DFT results

low-density amorphous InGaZnO₄ (5.24 g/cm³), O atom (bonded to 1 In, 1 Ga and 1 Zn; 3.85 Å from the defect) at interstitial H (charge +1; as a hydroxyl; nearest metals Ga at 2.5 Å, Zn at 2.7 Å, In at 2.9 Å, Ga at 3.0 Å and In at 3.0 Å) by DFT (r2SCAN) (remark: such values missed their lab check; a learned potential made the glass) -> C_Q(¹⁷O) 4.60 MHz, EFG tensor asymmetry 0.69